Calculated properties

FeS in No. 129, nanosheet, thickness of 2 layers by PBE (remark: doubtful) -> work function φ 4.84 eV